Computed values

At the r2SCAN level, AgCuPt₃Ti [Pm] shows a theoretical density of 14.99 g/cm3, a mean nearest-neighbour (NN) spacing of 2.686 angstrom, a mean bond length at the Ag site for 12-fold coordination of 2.784 angstrom and a mean bond length at the Cu site for 12-fold coordination of 2.752 angstrom.
At the r2SCAN level, Ni₆Ru₂SiGe₃ [Pm] shows a theoretical density of 9.153 g/cm3, a mean nearest-neighbour (NN) spacing of 2.333 angstrom, a lattice parameter a of 5.594 angstrom, a unit-cell edge length b of 3.672 angstrom, a c-axis lattice parameter of 7.068 angstrom and an interaxial angle β in the conventional cell of 90.29 deg.
According to r2SCAN, Al₄C₃ [C2/m] has a theoretical density of 2.988 g/cm3, a mean nearest-neighbour (NN) spacing of 1.961 angstrom and a mean bond length at the Al site for 4-fold coordination of 2.054 angstrom. Experiment gives Al4C3 (hexagonal, R-3m) a density of 2.95 g/cm³ (298 K).
At the PBEsol level, AlGa₂ScN₄ [Pm] shows a theoretical density of 4.695 g/cm3, a mean nearest-neighbour (NN) spacing of 1.932 angstrom, a lattice parameter a of 5.191 angstrom, a unit-cell edge length b of 3.238 angstrom, a c-axis lattice parameter of 5.628 angstrom and an interaxial angle β in the conventional cell of 90.44 deg.
At the r2SCAN level, AlGa₂In₃P₄Sb₂ [Cm] shows a theoretical density of 4.701 g/cm3, a mean nearest-neighbour (NN) spacing of 2.477 angstrom, a lattice parameter a of 21.78 angstrom, a unit-cell edge length b of 4.168 angstrom, a c-axis lattice parameter of 7.246 angstrom and an interaxial angle β in the conventional cell of 109.4 deg.
According to r2SCAN, Hg₃ZnCd₂S₃Se₃ [Cm] has a theoretical density of 6.432 g/cm3, a mean nearest-neighbour (NN) spacing of 2.533 angstrom, a lattice parameter a of 18.35 angstrom, a unit-cell edge length b of 4.188 angstrom, a c-axis lattice parameter of 8.463 angstrom and an interaxial angle β in the conventional cell of 103.5 deg.
At the HSE06 level, Yb4H4Br3Cl [I4mm] shows a theoretical density of 6.409 g/cm3, a mean nearest-neighbour (NN) spacing of 2.545 angstrom, a lattice parameter a of 5.399 angstrom, a c-axis lattice parameter of 17.27 angstrom, a mean bond length at the Cl site for 13-fold coordination of 3.325 angstrom and a mean bond length at the Br site for 13-fold coordination of 3.435 angstrom.
At the r2SCAN level, SnPb₂CaTeS₃ [Pm] shows a theoretical density of 5.928 g/cm3, a mean nearest-neighbour (NN) spacing of 2.826 angstrom, a lattice parameter a of 7.456 angstrom, a unit-cell edge length b of 4.259 angstrom, a c-axis lattice parameter of 7.489 angstrom and an interaxial angle β in the conventional cell of 110.2 deg.
According to r2SCAN, Zn₃Y₆SiGe₂ [C2/m] has a theoretical density of 5.634 g/cm3, a mean nearest-neighbour (NN) spacing of 3.062 angstrom, a lattice parameter a of 10.18 angstrom, a unit-cell edge length b of 6.883 angstrom, a c-axis lattice parameter of 7.832 angstrom and an interaxial angle β in the conventional cell of 104.0 deg.
According to r2SCAN, Nb₂TaSe₃ [R32] has a theoretical density of 9.415 g/cm3, a mean nearest-neighbour (NN) spacing of 2.635 angstrom, a lattice parameter a of 5.943 angstrom, a c-axis lattice parameter of 10.44 angstrom, a mean bond length at the Nb site for 6-fold coordination of 2.638 angstrom and a mean bond length at the Ta site for 6-fold coordination of 2.635 angstrom.
At the r2SCAN level, LaY3PtCu3 [Pmm2] shows a theoretical density of 7.272 g/cm3, a mean nearest-neighbour (NN) spacing of 2.832 angstrom, a lattice parameter a of 3.790 angstrom, a unit-cell edge length b of 4.492 angstrom, a c-axis lattice parameter of 10.61 angstrom and a mean bond length at the Y site for 7-fold coordination of 2.990 angstrom.
At the r2SCAN level, Ru₁₆SiGe [C2/m] shows a theoretical density of 11.62 g/cm3, a mean nearest-neighbour (NN) spacing of 2.605 angstrom, a lattice parameter a of 8.895 angstrom, a unit-cell edge length b of 8.048 angstrom, a c-axis lattice parameter of 7.584 angstrom and an interaxial angle β in the conventional cell of 115.2 deg.
According to HSE06, Ge₂TiSiO₈ [Pmmm] has a theoretical density of 5.266 g/cm3, a mean nearest-neighbour (NN) spacing of 1.843 angstrom, a lattice parameter a of 2.824 angstrom, a unit-cell edge length b of 6.215 angstrom, a c-axis lattice parameter of 6.276 angstrom and a mean bond length at the Si site for 6-fold coordination of 1.820 angstrom.
According to r2SCAN, PdNiPt₄Ir₆ [P1̄] has a theoretical density of 20.26 g/cm3, a mean nearest-neighbour (NN) spacing of 2.675 angstrom, a lattice parameter a of 5.467 angstrom, a unit-cell edge length b of 6.092 angstrom, a c-axis lattice parameter of 6.096 angstrom and a mean bond length at the Ni site for 12-fold coordination of 2.711 angstrom.
According to r2SCAN, Ga₄YLaCa₂SiGe₃ [Cm] has a theoretical density of 5.138 g/cm3, a mean nearest-neighbour (NN) spacing of 2.659 angstrom, a lattice parameter a of 19.62 angstrom, a unit-cell edge length b of 4.127 angstrom, a c-axis lattice parameter of 7.127 angstrom and an interaxial angle β in the conventional cell of 111.1 deg.
At the r2SCAN level, MgBaSeSO₈ [R3] shows a theoretical density of 4.201 g/cm3, a mean nearest-neighbour (NN) spacing of 1.717 angstrom, a lattice parameter a of 4.968 angstrom, a c-axis lattice parameter of 22.23 angstrom, a mean bond length at the S site for 4-fold coordination of 1.478 angstrom and a mean bond length at the Se site for 4-fold coordination of 1.651 angstrom.
According to HSE06, CsKAc2Cl8 [Imma] has a theoretical density of 3.783 g/cm3, a mean nearest-neighbour (NN) spacing of 3.035 angstrom, a lattice parameter a of 10.33 angstrom, a unit-cell edge length b of 10.46 angstrom, a c-axis lattice parameter of 14.77 angstrom and a mean bond length at the K site for 8-fold coordination of 3.303 angstrom.
At the r2SCAN level, GaZn₂AlNi₃ [C2/m] shows a theoretical density of 7.363 g/cm3, a mean nearest-neighbour (NN) spacing of 2.447 angstrom, a lattice parameter a of 5.650 angstrom, a unit-cell edge length b of 7.993 angstrom, a c-axis lattice parameter of 4.913 angstrom and an interaxial angle β in the conventional cell of 124.9 deg.
According to r2SCAN, Mn₂RbCsBr₆ [P6̄m2] (remark: not the ground state) has a theoretical density of 4.115 g/cm3, a mean nearest-neighbour (NN) spacing of 2.910 angstrom, a lattice parameter a of 7.607 angstrom, a c-axis lattice parameter of 6.504 angstrom, a mean bond length at the Cs site for 12-fold coordination of 3.881 angstrom and a mean bond length at the Rb site for 12-fold coordination of 3.879 angstrom.
At the r2SCAN level, W₃Ta₃Si₂Ge [P6̄2m] shows a theoretical density of 14.48 g/cm3, a mean nearest-neighbour (NN) spacing of 2.582 angstrom, a lattice parameter a of 6.964 angstrom, a c-axis lattice parameter of 3.340 angstrom, a mean bond length at the Si site for 6-fold coordination of 2.645 angstrom and a mean bond length at the Ge site for 6-fold coordination of 2.490 angstrom.
According to HSE06, In3Ga5Al2P6As4 [C2] has a theoretical density of 4.476 g/cm3, a mean nearest-neighbour (NN) spacing of 2.430 angstrom, a lattice parameter a of 5.668 angstrom, a unit-cell edge length b of 28.46 angstrom, a c-axis lattice parameter of 5.668 angstrom and an interaxial angle β in the conventional cell of 90.08 deg.
At the r2SCAN level, Cs4Cu3NiAs4 [P1] shows a theoretical density of 4.795 g/cm3, a mean nearest-neighbour (NN) spacing of 2.713 angstrom, a lattice parameter a of 7.295 angstrom, a unit-cell edge length b of 7.914 angstrom, a c-axis lattice parameter of 7.920 angstrom and a mean bond length at the Cu site for 5-fold coordination of 2.409 angstrom.
According to r2SCAN, PdAg₃Ca₃Sr [Pmm2] has a theoretical density of 5.229 g/cm3, a mean nearest-neighbour (NN) spacing of 3.144 angstrom, a lattice parameter a of 5.216 angstrom, a unit-cell edge length b of 5.255 angstrom, a c-axis lattice parameter of 7.390 angstrom and a mean bond length at the Pd site for 14-fold coordination of 3.402 angstrom.
According to PBEsol, GaFeZr [P6̄2m] has a theoretical density of 7.941 g/cm3, a mean nearest-neighbour (NN) spacing of 2.561 angstrom, a lattice parameter a of 6.969 angstrom, a c-axis lattice parameter of 3.234 angstrom and a mean bond length at the Fe site for 6-fold coordination of 2.574 angstrom.